Task: estimate the GGA-PBEsol result for Mg2LaInSi in I4mm.
Answer: volume 23.3 Å³ per atom

Q: What does PET-MAD-S 1.6 (machine-learned potential) give for La3PtCu in C2/m?
A: The volume is 28.5 Å³ per atom.

Task: estimate the Stillinger-Weber (force field) result for HgZnCd3STe4 in P1.
Answer: volume 30.7 Å³ per atom

Q: What does HSE06+D3 give for BiSb5Se9 in Cm?
A: The volume is 27.5 Å³ per atom.